DFT results

formula, method, remark, result
film of monoclinic Nb6C5(11-1) on cubic Cu(100), r2SCAN+rVV10, -, W_sep 3.10 J/m^2; shortest nearest-neighbour distance across the interface 2.03 Å; contact potential difference Φ(film) − Φ(substrate) -0.962 eV
film of cubic KH(100) on cubic InP(110), r2SCAN+rVV10, -, W_sep 0.746 J/m^2; shortest nearest-neighbour distance across the interface 1.84 Å; interfacial dipole energy -4.06 eV
film of cubic LuNiSb(110) on cubic BP(110), r2SCAN+rVV10, -, W_sep 2.22 J/m^2; shortest nearest-neighbour distance across the interface 2.16 Å; interfacial dipole energy -1.56 eV
film of cubic TiN(100) on rhombohedral RbDyS2(10-14), r2SCAN+rVV10, this method failed a lab check: work of separation, W_sep 0.733 J/m^2
"P4/mmm FePd(100) on Fm-3m Cu(100), fit 2", r2SCAN+rVV10, -, W_sep 3.26 J/m^2; shortest nearest-neighbour distance across the interface 2.36 Å; contact potential difference Φ(film) − Φ(substrate) -0.225 eV
film of orthorhombic BaZnF4(010) on cubic BeS(110), r2SCAN+rVV10, -, W_sep 0.426 J/m^2; shortest nearest-neighbour distance across the interface 1.55 Å; interfacial dipole energy -1.46 eV
"film of cubic Ge(100) on monoclinic SrNb2O6(011), fit 2", r2SCAN+rVV10, -, W_sep 1.01 J/m^2; shortest nearest-neighbour distance across the interface 1.82 Å; interfacial dipole energy 1.60 eV
film of cubic ErAuSn(110) on orthorhombic PbZrO3(100), r2SCAN+rVV10, -, W_sep 1.09 J/m^2; shortest nearest-neighbour distance across the interface 2.04 Å; interfacial dipole energy 0.442 eV
P42/nmc ZrO2(001) on Ibam Ba2ZnBi2(010), r2SCAN+rVV10, -, W_sep 0.776 J/m^2; shortest nearest-neighbour distance across the interface 2.70 Å; interfacial dipole energy 0.815 eV
film of trigonal BaMg2Sb2(0001) on cubic Ge(111), r2SCAN+rVV10, -, W_sep 1.13 J/m^2; shortest nearest-neighbour distance across the interface 2.68 Å; interfacial dipole energy -1.19 eV
Nb(110)–YF3(010) interface, r2SCAN+rVV10, this method failed a lab check: a work of adhesion's change between two substrates, "W_sep 0.700 J/m^2; min(W_sep, 2γ_metal) 0.698 J/m^2; Young–Dupré contact angle 136 degrees"
"I4/mmm MoSi2(101) on Fd-3m La2Hf2O7(110), fit 2", r2SCAN+rVV10, this method failed a lab check: work of separation, W_sep 0.940 J/m^2
film of cubic NdS(100) on hexagonal Ta2AlC(0001), r2SCAN+rVV10, -, W_sep 2.07 J/m^2; shortest nearest-neighbour distance across the interface 2.61 Å; contact potential difference Φ(film) − Φ(substrate) -2.83 eV
film of orthorhombic Bi2O2S(021) on InSe(0001) (P63/mmc), r2SCAN+rVV10, -, W_sep 0.251 J/m^2; shortest nearest-neighbour distance across the interface 3.40 Å; interfacial dipole energy 0.102 eV
Cu3Se2O6Cl2 in bilayer form, r2SCAN+rVV10, -, work of separation W_sep 0.288 J/m^2; tangential interface stiffness (Kt) 23.7 GPa/nm; interlayer gap measured between outermost atom centers 1.83 Å
film of hexagonal Sr(10-10) on cubic CdS(111)A, r2SCAN+rVV10, this method failed a lab check: work of separation, W_sep 1.92 J/m^2
film of cubic ScS(100) on cubic NdSe(100), r2SCAN+rVV10, -, W_sep 0.733 J/m^2; shortest nearest-neighbour distance across the interface 2.94 Å; contact potential difference Φ(film) − Φ(substrate) 0.0525 eV
film of orthorhombic FeP2(010) on hexagonal MoTe2(0001), r2SCAN+rVV10, -, W_sep 0.335 J/m^2; shortest nearest-neighbour distance across the interface 3.35 Å; interfacial dipole energy 0.409 eV
TiN(001)–Li3PO4(110) interface, r2SCAN+rVV10, this method failed a lab check: a work of adhesion's change between two substrates, "W_sep 0.780 J/m^2; min(W_sep, 2γ_metal) 0.777 J/m^2; Young–Dupré contact angle 124 degrees"
film of cubic Ag(100) on orthorhombic Cu2GeTe3(010), r2SCAN+rVV10, -, W_sep 0.996 J/m^2; shortest nearest-neighbour distance across the interface 2.65 Å; contact potential difference Φ(film) − Φ(substrate) -0.328 eV
film of cubic TiRe(100) on orthorhombic GeAsSe(001), r2SCAN+rVV10, this method failed a lab check: work of separation, W_sep 3.11 J/m^2
"film of cubic HoRh(110) on hexagonal Ru(0001), fit 2", r2SCAN+rVV10, -, W_sep 3.89 J/m^2; shortest nearest-neighbour distance across the interface 2.74 Å; contact potential difference Φ(film) − Φ(substrate) -1.40 eV
"film of tetragonal In(001) on cubic NdZn(100), fit 2", r2SCAN+rVV10, -, W_sep 2.05 J/m^2; shortest nearest-neighbour distance across the interface 3.27 Å; contact potential difference Φ(film) − Φ(substrate) 0.854 eV
film of hexagonal Ta4AlC3(0001) on W(110) (Im-3m), r2SCAN+rVV10, -, W_sep 5.51 J/m^2; shortest nearest-neighbour distance across the interface 2.67 Å; contact potential difference Φ(film) − Φ(substrate) -0.0700 eV
film of monoclinic Zn2V2O7(021) on cubic GaP(110), r2SCAN+rVV10, -, W_sep 0.680 J/m^2; shortest nearest-neighbour distance across the interface 1.65 Å; interfacial dipole energy 1.30 eV
film of cubic Li(100) on tetragonal MnPd(001), r2SCAN+rVV10, -, W_sep 2.51 J/m^2; shortest nearest-neighbour distance across the interface 2.55 Å; contact potential difference Φ(film) − Φ(substrate) -1.74 eV
film of tetragonal Nb4N5(001) on hexagonal AlN(10-10), r2SCAN+rVV10, this method failed a lab check: work of separation, W_sep 1.89 J/m^2
film of cubic Na(100) on hexagonal Hf(10-11), r2SCAN+rVV10, -, W_sep 1.26 J/m^2; shortest nearest-neighbour distance across the interface 3.21 Å; contact potential difference Φ(film) − Φ(substrate) -1.34 eV
film of cubic Y2O3(110) on trigonal Te(10-10), r2SCAN+rVV10, -, W_sep 0.492 J/m^2; shortest nearest-neighbour distance across the interface 2.10 Å; interfacial dipole energy -1.27 eV
film of hexagonal Zr3Al3C5(0001) on tetragonal Pt3Ge(101), r2SCAN+rVV10, -, W_sep 4.05 J/m^2; shortest nearest-neighbour distance across the interface 2.43 Å; contact potential difference Φ(film) − Φ(substrate) -1.67 eV
"film of cubic Pt(111) on tetragonal TaTe4(110), fit 4", r2SCAN+rVV10, -, W_sep 1.40 J/m^2; shortest nearest-neighbour distance across the interface 2.54 Å; contact potential difference Φ(film) − Φ(substrate) 1.98 eV
"film of monoclinic ZrSe3(001) on orthorhombic GeS(100), fit 2", r2SCAN+rVV10, -, W_sep 0.327 J/m^2; shortest nearest-neighbour distance across the interface 3.62 Å; interfacial dipole energy 0.0270 eV